{"formula": "P substituting for Al at the Σ3 (112)[1-10] symmetric tilt grain boundary in CsCl-type RhAl", "case": "substituting on the most open Al site, one solute atom per 0.87 nm²", "xc": "DFT (r2SCAN)", "remark": "not checked against measurements", "segregation energy from a substitutional site in bulk RhAl (negative if bound) [eV]": -0.58}